1. BC3Cr6 [Amm2]: DFT (r2SCAN) normalized volume derivative of the magnetic moment, (V/M)(dM/dV) 4.52, hydrostatic bulk modulus 214 GPa
2. Br2CuFK [P2_1/m]: r2SCAN+rVV10 hole eff. mass (b direction) 1.1 m_0, effective mass of holes at 2° to the c-axis 14 m_0
3. Mg2MoO6W [P2_1/c]: r2SCAN+U energy above the hull (EAH) 83 meV/atom, theoretical density 6.52 g/cm3
4. RbLiUSe3 [Cmcm]: r2SCAN+rVV10 closest Li–Se contact distance 2.51 Å, closest U–Se contact distance 2.85 Å, closest Rb–Se contact distance 3.44 Å